DFT results

- HI* dissociation into H* and I* on PF3-covered Ru(0001) (PF3 coverage 2.9 nm⁻²), slab area 1.02 × 10⁻¹⁴ cm² per cell: optB88-vdW//rev-vdW-DF2 (remark: the same calculation in rev-vdW-DF2 missed its lab check on clean surfaces' barriers; the clean surface's value is doubtful; the saddle is mainly another motion than the bond's breaking) ΔETS relative to the clean surface (gas-phase reference for both) -0.19 eV